formula	system	theory	remark	quadrupolar coupling constant of ⁹¹Zr [MHz]	Voronoi spin population of the atom [electrons]
monoclinic ZrO2	complex formed by a native O interstitial and Zr-site Nb, charge 0, spin 1/2, about C1 symmetry, nucleus: Zr with 8 O at 2.07 to 2.36 Å, 2.12 Å from the atom with the most spin	PBEsol on HSE06 geometries	this charge is never the stable one	26.0	-0.013